Calculated properties

When Y3Pd3Ag2 (P63/mcm) is calculated with r²SCAN, the σ_abs/V for a small spherical nanoparticle in water at λ = 400–700 nm is 26 μm²/μm³ and the σ_abs/V for a small spherical nanoparticle in water at λ = 700–1350 nm is 4.9 μm²/μm³.